* ordered Mg₀.₂₅Cd₀.₇₅Se₀.₅Te₀.₅ (space group Pm, monoclinic), Teᵢ⁰, 32-atom cell, from the pure elements: r²SCAN (remark: doubtful: it includes the strain energy of another functional's geometry) formation enthalpy 1.86 eV
* LaPt₂Si₂ (space group I4/mmm, tetragonal), Cᵢ⁰, 25-atom cell, from the pure elements: PBEsol formation enthalpy 0.56 eV
* GeSSe (space group C2), neutral Se-on-S antisite, 36-atom cell, from the pure elements: SevenNet-l3i5+D3(BJ) (machine-learned potential) formation enthalpy 0.30 eV
* ZrNi₄Zn (space group F4̄3m, cubic), V_{Ni}⁰, 24-atom cell, from the pure elements: MACE-MPA-0 (machine-learned potential) formation enthalpy 1.54 eV
* TiRu₂NbO₈ (space group Cmmm, orthorhombic), Hᵢ⁰, 24-atom cell, from the pure elements: r²SCAN formation enthalpy -0.34 eV
* ordered Sn₀.₇₅Si₀.₂₅C (space group P4̄3m, cubic), V_{C}⁰, 32-atom cell, from the pure elements: PBE+D3 (remark: doubtful: it includes the strain energy of another functional's geometry) formation enthalpy 1.51 eV
* SnGeSi2O8 (space group Cmmm), neutral Si vacancy, 24-atom cell, from the pure elements: BLYP+D3 (remark: doubtful: it includes the strain energy of another functional's geometry) formation enthalpy 12.74 eV
* Cd₅ZnSSe₅ (space group Pm, monoclinic), V_{Se}⁰ (site 4 of 5), 24-atom cell, from the pure elements: PBE+D3(BJ) (remark: doubtful: it includes the strain energy of another functional's geometry) formation enthalpy 2.86 eV
* tetragonal SrWO₄, V_{O}⁰, 24-atom cell, from the pure elements: PBEsol (remark: doubtful: it includes the strain energy of another functional's geometry) formation enthalpy 5.52 eV
* InScO₃ (space group P6₃/mmc, hexagonal), Scᵢ⁰, 30-atom cell, from the pure elements: PBE+rVV10L (remark: doubtful: it includes the strain energy of another functional's geometry) formation enthalpy 0.91 eV
* delta3-MoN, V_{Mo}⁰ (site 1 of 2), 32-atom cell, Mo-rich: PBEsol formation enthalpy 1.39 eV
* W4S5Te3 (space group Pm), neutral Te vacancy (site 1 of 3), 24-atom cell, from the pure elements: PBE+D3(BJ) formation enthalpy 2.19 eV
* YSc5In2N8 (space group R3m), neutral In vacancy (site 2 of 2), 48-atom cell, from the pure elements: PBE (remark: doubtful) formation enthalpy 4.51 eV
* YSc₂InN₄ (space group R3m, rhombohedral), Sc_{Y}⁰, 32-atom cell, from the pure elements: r²SCAN (remark: doubtful: it includes the strain energy of another functional's geometry) formation enthalpy -0.31 eV
* SnSi3C4 (space group P-43m), neutral Sn interstitial, 32-atom cell, from the pure elements: MACE-MPA-0 (machine-learned potential) formation enthalpy 6.71 eV
* ZnGeCSe (space group I2₁2₁2₁, orthorhombic), Cuᵢ⁰, 32-atom cell, from the pure elements: PBE (remark: doubtful: it includes the strain energy of another functional's geometry) formation enthalpy 2.26 eV
* TaWMo3P5 (space group P3m1), neutral Mo vacancy (site 1 of 3), 30-atom cell, from the pure elements: PBEsol (remark: doubtful: it includes the strain energy of another functional's geometry) formation enthalpy 2.44 eV
* Ti₂InN (space group P6₃/mmc, hexagonal), V_{Ti}⁰, 32-atom cell, from the pure elements: SevenNet-l3i5 (machine-learned potential) formation enthalpy 2.29 eV
* Na2Si2Se5 (space group Cmcm), neutral Si vacancy (site 2 of 2), 36-atom cell, from the pure elements: PET-OMat-S (machine-learned potential) formation enthalpy 3.63 eV
* wurtzite MgTe (space group P6₃mc, hexagonal), Mgᵢ⁰, 36-atom cell, Te-rich: MACE-MPA-0 (machine-learned potential) formation enthalpy 3.33 eV
* Rh3Al (space group P63/mmc), neutral Al-on-Rh antisite, 24-atom cell, Rh-rich: LDA (remark: doubtful: it includes the strain energy of another functional's geometry) formation enthalpy 0.53 eV
* MgScGaO₄ (space group Imma, orthorhombic), V_{Ga}⁰, 28-atom cell, from the pure elements: vdW-DF2 (remark: doubtful: it includes the strain energy of another functional's geometry) formation enthalpy 7.47 eV
* NbMoAl₁₀ (space group R3̄, rhombohedral), Mo_{Nb}⁰, 48-atom cell, from the pure elements: PBEsol formation enthalpy 0.07 eV
* MnFe₃ (space group P6̄m2, hexagonal), V_{Fe}⁰ (next to 12 Fe), 36-atom cell, Mn-rich: LDA formation enthalpy 2.54 eV